Simulation summary

Ba₂ScTaO₆ (P4/mmm), neutral interstitial Cu atom, 30-atom cell, from the pure elements by GGA-PBE (remark: doubtful) → formation energy E_f 4.59 eV
Cs₂Pb₂Cl₅F (Amm2) by PBEsol+D3(BJ) (remark: doubtful: it includes the strain energy of another functional's geometry) → mixing energy relative to CsPbF₃ and CsPbCl₃ in the Amm2 structure -1.282 meV atom⁻¹